Computed values

1. MgNb2C (magnesium niobium carbide) in R3m: PBEsol elastic Debye temperature 467.1 K
2. AgS (silver sulfide) in C2/c: PBEsol elastic Debye temperature 192.3 K
3. intermetallic LiAg4 in Immm: PBEsol elastic Debye temperature 227.4 K
4. La4SbP2Te in P2/m: r2SCAN elastic Debye temperature 272.2 K
5. Ga3In3P2As4 in P3m1: r2SCAN elastic Debye temperature 308.3 K
6. Ru2RhAl in P4/mmm: optPBE-vdW elastic Debye temperature 394.5 K
7. Ru3Ga2B2 (ruthenium gallium boride) in Cmmm, fixed Ru3Al2B2 cell: r2SCAN elastic Debye temperature 421.2 K
8. InAlB2N4 in I-42m: HSE06 elastic Debye temperature 869.8 K
9. Al2MgSe2Te2 in C2: PBEsol elastic Debye temperature 220.7 K
10. VS2 (vanadium disulfide) in Pa-3: r2SCAN+D3(BJ) elastic Debye temperature 546.5 K
11. CsRb3S2 (cesium rubidium sulfide) in P-4m2: vdW-DF-C09 elastic Debye temperature 139.7 K
12. Cd8SeTe7 in Pmm2, on the lattice of Hg8SeTe7: PBEsol elastic Debye temperature 163.7 K
13. intermetallic CaYCu2Ga in Imm2: r2SCAN elastic Debye temperature 301.5 K
14. intermetallic CaYIr2Ga in Imm2: PBEsol elastic Debye temperature 266.5 K
15. MgSc2Se4 (magnesium scandium selenide) in I-4: r2SCAN elastic Debye temperature 180.4 K
16. K2CdGe (potassium cadmium germanide) in Cmcm: r2SCAN elastic Debye temperature 179.2 K